Simulation summary

ωB97M-V//ωB97X-D3(BJ) run on gaseous IrCp(PF3)⁺, cation of: (cyclopentadienyl)(trifluorophosphine)iridium finished: ground state multiplicity M = 2
ωB97M-V//ωB97X-D3(BJ) run on gaseous SnCl2Br⁺, cation of: bromodichlorotin finished: ground state multiplicity M = 1
ωB97M-V//ωB97X-D3(BJ) run on gaseous TiCl2I⁻, anion of: dichloroiodotitanium finished: ground state multiplicity M = 3
ωB97M-V//ωB97X-D3(BJ) run on gaseous RuH4⁻, anion of: ruthenium tetrahydride finished: ground state multiplicity M = 2